First-principles data

Ti3HfN4 (Pmmm) / LDA / volume 10 Å³ per atom